First-principles data

a free-standing (011) film of 8 cation layers cut from monoclinic (P21/c) Hf0.5Zr0.5O2, Hf and Zr in alternate planes, in-plane lattice relaxed, with areas as cut, bare by r2SCAN+rVV10 (remark: not checked against measurements) → spacing between cation layers 1 and 2 (counted from the surface, mean of both faces) 1.272 Å, spacing between cation layers 2 and 3 (counted from the surface, mean of both faces) 2.271 Å, spacing between cation layers 3 and 4 (counted from the surface, mean of both faces) 1.491 Å, spacing between cation layers 4 and 5 (counted from the surface, mean of both faces) 2.178 Å
substrate-free ZrO2 film 5 cation layers thick, cut parallel to the (-111) plane of the monoclinic P21/c crystal, bare by r2SCAN+rVV10 (remark: not checked against measurements) → spacing between cation layers 1 and 2 (counted from the surface, mean of both faces) 3.176 Å, spacing between cation layers 2 and 3 (counted from the surface, mean of both faces) 3.166 Å
substrate-free HfO2 film with a thickness of 8 cation layers, cut parallel to the (101) plane of the polar Pca21 crystal, polar axis c, at +1.5% biaxial strain, bare by r2SCAN+rVV10 (remark: not checked against measurements; it may have no barrier to the lower form; only metastable) → spacing between cation layers 1 and 2 (counted from the polarization's positive face) 1.284 Å, spacing between cation layers 2 and 3 (counted from the polarization's positive face) 2.066 Å, spacing between cation layers 3 and 4 (counted from the polarization's positive face) 1.653 Å, spacing between cation layers 4 and 5 (counted from the polarization's positive face) 1.823 Å, spacing between cation layers 5 and 6 (counted from the polarization's positive face) 1.820 Å, spacing between cation layers 6 and 7 (counted from the polarization's positive face) 1.923 Å